Simulation summary

| Compound | Symmetry | Case | Method | Remark | Ballistic conductance normalized to the clean-film value in the same crystallographic direction |
|---|---|---|---|---|---|
| NbP | I41md | free-standing 1.09 nm thick (112) film, 10 atomic layers, unlike faces with the top one Nb-terminated, with 3.4 O atoms/nm² adsorbed in an ordered layer on the top face, 300 K, current along [1-10] | PBEsol + non-self-consistent spin-orbit coupling on rescaled r2SCAN geometries | not checked against measurements; for the clean film: functionals differ widely on its moments | 0.555 |